Compound & Space group & System & Method & Substitutional energy [eV] \\
\hline
Nb$_3$V$_2$N$_5$ & P$\bar{6}$m2, No. 187 & P dopant on a N site (next to 3 Nb and 3 V), 1 in 20 & HSE06 & 2.8 \\